{"formula": "wurtzite AlN", "sg": "P63mc", "case": "Mg on Al's site next to Si on Al's site, charge 0, atom: Mg with 4 N at 2.01 to 2.07 Å, part of the defect", "xc": "PBEsol ΔSCF on r2SCAN geometries", "remark": "such values missed their lab check, which had only other elements; the frozen core may make Mg's shifts 10 to 20% too large", "ΔEB(Mg 2p) relative to Mg_Al (q = -1) [eV]": 0.63}